Calculated properties

Ag8Ge, (100) film, about 9 Å thick, with Zn for the outermost Ag by HSE06 hybrid DFT → DOS within ~0.2 eV of EF 0.217 states/eV per atom
Ag2HgGeS2Te2 (Fmm2), Br substituting for Te, 1 in 8 by GGA-PBEsol → ΔE_sub -0.2 eV